Compound  Space group  System  Theory  Remark  Result
Zn2Ga3AlO8  No. 166  -  r2SCAN  -  softest optical mode frequency at q = 0 (negative if unstable) 134.0 cm-1; average high-frequency dielectric constant 3.682; zero-frequency electronic refractive index (directional average) 1.919; n_e − n_o -0.021
TiCu2  P6/mmm  -  HSE06  -  N(E) within ~0.2 eV of E_F 0.546 states/eV per atom; avg. Fermi velocity v_F 5.245 10⁵ m/s
TaIr2Cu  No. 139  biaxially strained by +0.8% in the (001) plane  PBEsol  -  softest optical mode frequency at q = 0 (negative if unstable) 137.9 cm-1
LaIrGe  No. 187  -  r2SCAN  -  average volume per atom 23 Å³/atom
iron digermanide  No. 140  biaxially strained by +0.8% in the (110) plane  PBEsol+DMFT  -  maximum PM-phase persistent d-shell moment 0.960 μ_B; max. d-shell μ_inst 1.915 μ_B; mass enhancement factor 2.642
Mg6InAl  No. 123  -  PET-MAD-S 1.6 (machine-learned potential)  -  K_0 44 GPa
BaMg2As2O8  No. 148  -  LDA  doubtful: it includes the strain energy of another functional's geometry  enthalpy of formation -2.5 eV per atom
NbAs  I41md  +2.4% biaxial strain in the (100) plane  PBEsol  -  softest optical mode frequency at q = 0 (negative if unstable) 142.8 cm-1